Computed values

TaCo$_2$In (space group Fm$\bar{3}$m, #225), Sn substituting for In (SnIn), 12.5% Sn-doped by PBEsol -> N(E) within ~0.4 eV of E$_F$ 0.606 states/eV per atom, spin polarization near the Fermi level -25.07 %, net magnetic moment of the simulation cell (spin only) 16.29 μB, highest spin moment of any atom 1.022 μB